First-principles data

r²SCAN predicts that a (010)-cut slab of Ti3Ir2NiIn2Al (with a thickness of about 13 Å, orientation given in the ordered crystal's own axes) (remark: doubtful: the average over energy may be far from the value at the Fermi level itself, and can even change the other way) has a density of states within about 0.2 eV of the Fermi level of 0.678 states/eV per atom. SG4 gives a (110) slab of tetragonal PtNi2CuAl4 in P4mm, tetragonal (t_film = 8.2 Å) a density of states within about 0.2 eV of the Fermi level of 0.460 states/eV per atom.